Computed values

Ag3TaSe2Te2 in No. 35 by TASK -> hole effective mass (harmonic mean over directions) 0.560 m_e
La3In2 in No. 139 by HSEsol -> mean atomic volume 31 Å3/atom